DFT results

| formula | space group | method | DD-r²SCANH direct–fundamental gap difference Eg,dir − Eg [eV] |
|---|---|---|---|
| Li2MgSiSe4 | I-4 | DD-r²SCANH with spin-orbit coupling | 0.00 |